## Gd3Pd3CdSn2 in Amm2
PBEsol results
mean nearest-neighbour (NN) distance of cadmium for a coordination number of 4: 2.846 Å

## Sn3Si4 in C2/m, neutral V_Si defect (site 2 of 4), 42-site supercell
HSE06 results
density of states within about 0.4 eV of the Fermi energy: 0.107 states/eV per atom

## delafossite copper indium oxide, Mn_In defect, site fraction 1/7
revPBE0 results
remark: doubtful: the run may have ended in a false, metastable or unconverged electronic or spin state
computed widest gap in the density of states around EF: 1.316 eV
computed gap between the highest occupied and lowest unoccupied levels: 0.000 eV

## RhPt3In in Cmcm, (0 0 1) facet, thickness t = 7.9 Å
r2SCAN results
computed electronic band gap: 0.00 eV

## Ir3Rh3Pt2Al8 in Fmm2
r2SCAN+SOC results
density of states within about 0.4 eV of the Fermi energy: 0.261 states/eV per atom

## cadmium silicon phosphide chalcopyrite, Se_Si defect, site fraction 1/8
TM results
remark: doubtful: it includes the strain energy of another functional's geometry
substitution energy E_sub: 3.08 eV

## NbMo2 in I4/mmm, (1 1 0) facet, thickness t = 13.4 Å
BLYP results
remark: doubtful: it includes the strain energy of another functional's geometry
E_surf: 2.11 J m-2

## PtPd4Cu4 in I4/mmm, (1 0 0) facet, thickness t = 8.0 Å
HSE06 results
work function Φ: 4.85 eV